Calculated properties

At the r²SCAN level, Sn substituting for Al at the Σ5 (310)[001] symmetric tilt grain boundary in θ-CuAl2 (1.1 solute atoms per nm²) (remark: may include another fault beside the boundary) shows a minimum Sn–Al separation of 2.79 Å, a minimum Sn–Cu separation of 2.89 Å, a Bader charge qB of the Sn impurity of -0.42 e and a grain boundary expansion relative to the clean boundary, measured along the boundary normal of 0.05 Å.